DFT results

Q: What does r2SCAN+rVV10 give for Sn₄BiSb (space group Pmmm)?
A: The EFG V_zz (Bi) is -12.0 ×10²¹ V/m², the EFG asymmetry parameter η at the Bi site is 0.21, the unsigned quadrupole coupling constant (QCC) of Bi is 122 MHz and the maximum bismuth nuclear quadrupole resonance (NQR) frequency is 20.3 MHz.

Q: What does r2SCAN give for La₂AgZn₄In₃ (space group P-4m2)?
A: The EFG V_zz (La) is 5.50 ×10²¹ V/m², the EFG asymmetry parameter η at the La site is 0.47, the unsigned quadrupole coupling constant (QCC) of La is 27.4 MHz, the maximum lanthanum nuclear quadrupole resonance (NQR) frequency is 5.74 MHz, the EFG V_zz (Ag) is -1.46 ×10²¹ V/m² and the EFG asymmetry parameter η at the Ag site is 0.00.